Computed values

Crystal & Case & Method & Remark & Result \\
\hline
Dy-doped antipolar orthorhombic Pbca HfO2 with 18.8% Dy on the cation sites and 4.69% charge-compensating O vacancies on the O sites & stress-free, one quasi-random Hf26Dy6O61 cell & r2SCAN+rVV10 & a more distorted form of the stress-free antipolar phase is lower & effective coordination number of Dy 6.6; mean bond length of Dy 2.292 Å; effective coordination number of Hf 6.5; mean bond length of Hf 2.124 Å; effective coordination number of O 3.4; mean bond length of O 2.144 Å \\
polar o-Hf0.5Zr0.5O2 with 12.5% of the cations replaced by Dy and 3.12% of the O sites left vacant as compensation & stress-free, one quasi-random Hf14Zr14Dy4O62 cell & r2SCAN+rVV10 & - & effective coordination number of Dy 6.8; mean bond length of Dy 2.298 Å; effective coordination number of Hf 6.5; mean bond length of Hf 2.122 Å; effective coordination number of Zr 6.6; mean bond length of Zr 2.143 Å \\
polar o-ZrO2 with 18.8% of the cations replaced by Dy and 4.69% of the O sites left vacant as compensation & stress-free, one quasi-random Zr26Dy6O61 cell & r2SCAN+rVV10 & the polar phase is strongly distorted; a more distorted form of the stress-free polar phase is lower & effective coordination number of Dy 6.5; mean bond length of Dy 2.288 Å; effective coordination number of Zr 6.5; mean bond length of Zr 2.144 Å; effective coordination number of O 3.4; mean bond length of O 2.162 Å \\
polar o-HfO2 with 6.25% of the cations replaced by Dy and 1.56% of the O sites left vacant as compensation & stress-free, one quasi-random Hf30Dy2O63 cell & r2SCAN+rVV10 & - & effective coordination number of Dy 6.4; mean bond length of Dy 2.267 Å; effective coordination number of Hf 6.7; mean bond length of Hf 2.129 Å; effective coordination number of O 3.4; mean bond length of O 2.133 Å \\